BaRh6Si4 (P-6m2); DFT (r2SCAN); heat of formation -0.83 eV/atom
NaAgGaBO4 (I-4); MACE-MPA-0 (machine-learned potential); heat of formation -1.80 eV/atom
ScRu2Ga2 (P4/mbm); hybrid DFT (HSE06) (remark: doubtful: it includes the strain energy of another functional's geometry); heat of formation -0.63 eV/atom
BaTaRhO6 (P312); SevenNet-0+D3(BJ) (machine-learned potential); heat of formation -2.10 eV/atom
Sn7C (P-43m); MACE-MPA-0 (machine-learned potential); heat of formation 0.33 eV/atom
BiGaSe3 (P21/m); DFT (r2SCAN); heat of formation -0.48 eV/atom
Ti6VMoC6N2 (Pm); DFT (r2SCAN); heat of formation -1.12 eV/atom
Ba2Ga6SiGe (Amm2); PET-OMat-S (machine-learned potential); heat of formation -0.37 eV/atom
KLaNb2O6 (I-42m); MACE-MPA-0 (machine-learned potential); heat of formation -2.80 eV/atom
Fe6Ga2B (P-62m); DFT-PBEsol; heat of formation -0.20 eV/atom
Fr3K2AgSb2 (R-3m); DFT-PBEsol; heat of formation -0.36 eV/atom
TiSTe (R-3m), two-dimensional crystal, layer number N = 1; MS-PBEl (remark: doubtful: it includes the strain energy of another functional's geometry); heat of formation -1.06 eV/atom
Rb2MgHF3 (Immm); SevenNet-0 (machine-learned potential); heat of formation -2.34 eV/atom
Mg3Y3Hg3Tl2In (Imm2); DFT-PBEsol; heat of formation -0.46 eV/atom
Ni2SiO4 spinel; DFT-PBEsol; heat of formation -1.58 eV/atom [experimental value: formation enthalpy = -328 kcal/mol (spinel, 298 K)]
Si4CSnGe2 (Cm); DFT (LDA) (remark: doubtful: it includes the strain energy of another functional's geometry); heat of formation 0.34 eV/atom